Simulation summary

[TASK] SmScAs2 (space group R-3m): DOS near E_F (about ±0.4 eV) = 1.010 states/eV per atom, DOS spin polarization near E_F = 80.40 %, maximum local spin moment = 5.210 μ_B
[DFT (r2SCAN)] ordered NbSe0.5S0.5 (space group Pmm2), 4 + 4 superlattice: DOS near E_F (about ±0.4 eV) = 0.639 states/eV per atom
[MS-PBEl] YLuNi4Sb2 (space group P-3m1), 2 + 2 superlattice: DOS near E_F (about ±0.4 eV) = 0.601 states/eV per atom
[SCAN+rVV10] BaSrCu2Si4 (space group Amm2), 1 + 1 superlattice: DOS near E_F (about ±0.4 eV) = 0.359 states/eV per atom